Computed values

Compound	Symmetry	Method	ΔH$_{f}$ [eV atom⁻¹]	measured
MgTiO$_{3}$	No. 63	MACE-MPA-0 (machine-learned potential)	-3.0	MgTiO3 (geikielite, R-3): formation enthalpy -375.8 kcal/mol
AgSc$_{2}$In	No. 47	WC	-0.4	-
Al$_{3}$BSbAs$_{3}$	No. 38	PBEsol	-0.1	-
ZrAuIn	No. 216	GAM	0.1	-
KTaP$_{2}$	No. 122	vdW-DF2	-0.5	-
MgCd4Hg3Te8	P3m1	N12	-0.3	-
Zn$_{2}$Be$_{3}$Te$_{5}$	No. 119	r²SCAN	-0.5	-
Au2CdSiSe3Te	Cm	PET-OMat-S (machine-learned potential)	-0.2	-